Calculated properties

r2SCAN predicts that AlCa$_2$Pt$_2$ [C2/c] has a shear modulus of 38 GPa and a Young's modulus of 100 GPa.
r2SCAN predicts that Dy$_3$HfN$_4$ [Cmmm] has a shear modulus of 151 GPa and a Young's modulus of 364 GPa.
r²SCAN+U gives MgO$_2$V [I4$_1$/amd] a bulk modulus of 177 GPa.
r²SCAN, averaged at 300 K, over all directions predicts that AlBS$_4$Zn [I-4] has a mean hole mass of 1.49 mₑ.
r²SCAN+rVV10 gives La2Ni2Ag [Cmmm] a net magnetic moment of 0.00 μB per atom.
HSE06 predicts that Ge$_3$O$_8$Zn$_2$ [P4$_3$32] has a calculated least direct gap of 4.64 eV, a calculated band gap with spin-orbit coupling of 4.60 eV, a density of 5.68 g/cm³ and an energy above competing phases of 7 meV/atom. In the lab, it shows a density of 5.72 g/cm³ (ordered spinel, X-ray density).
RPBE predicts that an Au$_2$PtSn$_4$(10-1) slab [C2/m] has a work function of 4.14 eV.
HSE06 predicts that a $\mathrm{V_{O}}^{0}$ center in pyrochlore thulium stannate (O-rich) has a formation energy of 3.71 eV.
a search for hops corrected in HSE06 (with a learned potential, which alone relaxed some or all structures) gives orthorhombic gadolinium scandate (ion: O, by: vacancy, directions: 3) (remark: here with no correction for the supercell's size) a migration barrier for O by vacancies in all three directions, by HSE06 of 0.59 eV.
r2SCAN predicts that Hf$_{15}$N$_8$Y [Imm2] has a net magnetic moment of 0.00 μB per atom.
r2SCAN gives the (100) surface of Mg2SeS [P-4m2] a surface energy of 0.60 J/m².
LDA predicts that the (21-30) surface of Y3SiN2 [P63/mmc] has a work function of 2.63 eV.
r2SCAN predicts that CO$_3$Zr$_8$ [C2/m] (remark: 48% if the elements aren't told apart) has a share of the equilibrium shape on its main form of face of 33.7 %.
RPBE predicts that a FeGa$_2$Mn(111) slab [P4/mmm] has an adsorption energy of C by RPBE of 2.86 eV.
r²SCAN+rVV10 gives Sn2O3 [P21/c] a calculated band gap of 2.10 eV.
r2SCAN gives InYZr$_2$ [Cmcm] a bulk modulus of 70 GPa.